DFT results

orthorhombic Al2InBP4 [Amm2] | HSE06 hybrid DFT | lattice constant a: 3.767 Å | lattice constant b: 7.637 Å | lattice constant c: 10.73 Å | density: 3.265 g/cm³ | mean distance to the nearest neighbour: 2.198 Å | mean distance from Al to its 4 nearest neighbours: 2.365 Å
orthorhombic Cs-K-Zn-Sn compound CsKZnSn [Ama2], neutral Vac_Zn defect, 32-atom cell | r2SCAN meta-GGA | mean outward shift of the defect site's first shell of neighbours: -0.978 Å | largest shift of a host atom: 1.028 Å
tetragonal Mn-Pd-Ga compound MnPd2Ga [I4/mmm], neutral Pd_Mn defect, 32-atom cell, from the pure elements | DFT (PBEsol) | formation energy: -0.29 eV
MnCo [P-3m1], (10-10) surface, 10.6 Å film | PET-OMat-S (machine-learned potential) | surface energy: 2.51 J/m2
chalcopyrite ZnGeAs2 [I-42d], Se substituting for Ge, 1 in 8 | r2SCAN meta-GGA | lattice constant a: 5.694 Å | lattice constant c: 11.29 Å | mean distance from the doped site to its 4 nearest neighbours: 2.637 Å | change in volume per atom: 1.519 %
tetragonal Ru-Rh-Co compound RuRhCo [I4mm], neutral Vac_Rh defect, 27-atom cell | HSE06 hybrid DFT (remark: doubtful: the run may have ended in a false, metastable or unconverged electronic or spin state) | density of states within about 0.4 eV of the Fermi level: 0.677 states/eV per atom | spin polarisation near the Fermi level: 5.76 % | net spin moment of the cell: 34.83 μB | largest spin moment on one atom: 2.428 μB
monoclinic Ti10CuSb5 (titanium copper antimonide) [C2], neutral Vac_Ti defect (6-fold site), 32-atom cell | vdW-DF-cx | density of states within about 0.4 eV of the Fermi level: 1.071 states/eV per atom
trigonal Na2SrO2 (sodium strontium oxide) [P-3m1], Ba_Sr defect, 1 in 6 | r²SCAN-L (remark: doubtful: it includes the strain energy of another functional's geometry) | substitution energy: 0.40 eV
tetragonal Sc3SiN [P4/mbm] | r2SCAN meta-GGA | density of states within about 0.2 eV of the Fermi level: 0.820 states/eV per atom
orthorhombic Lu2TiO5 (lutetium titanium oxide) [Cmcm], (001) slab, 5.1 Å film | SCAN+rVV10 | electron affinity: 1.63 eV
monoclinic SnMg4GeO8 [Cm] | r2SCAN meta-GGA | volume: 10.0 Å³/atom
φ-In2Ag [I4/mcm], Ru_In defect, 6.25% Ru | r²SCAN+D3(BJ) | density of states within about 0.4 eV of the Fermi level: 0.404 states/eV per atom